DFT results

Within WC, RbCsSCl6 (No. 129) is found to have a volume of 28 Å³/atom.
Within DFT (PBE), SrNi2As2 (I4/mmm) (+1.2% biaxial strain in the (001) plane) is found to have a volume of 18 Å³/atom.